a calculation of effective masses (r2SCAN on HSE06's structure, without spin-orbit coupling) predicts that CaBe2P2 (P-3m1) has an effective hole mass mh* along the direction of smallest mass of 0.29 mₑ, a mh* along the heaviest direction of 0.63 mₑ, a vertical energy spacing from the valence band edge to the next band below of 0.00 eV, a smallest splitting between the lowest and next conduction bands near the conduction band minimum of 1.02 eV and a closest approach in energy of the top valence band to the next lower band around the VBM of 0.00 eV.
a calculation of effective masses (r2SCAN on HSE06's structure, without spin-orbit coupling) predicts that rhombohedral strontium mercury oxide SrHgO2 (R-3m) has an effective hole mass mh* along the direction of smallest mass of 0.90 mₑ, a mh* along the heaviest direction of 2.83 mₑ, a vertical energy spacing from the valence band edge to the next band below of 0.00 eV, a smallest splitting between the lowest and next conduction bands near the conduction band minimum of 3.55 eV and a closest approach in energy of the top valence band to the next lower band around the VBM of 0.00 eV.